## oxygen vacancy (V_O) in amorphous gallium zinc oxide with Ga:Zn = 1:1, sample-averaged, E_F = CBM, ½O2 reference
HISS results
remark: a learned potential made the glass; not checked against measurements
E_f + E_m (lowest formation energy, long-range migration barrier), q = +2: 6.04 eV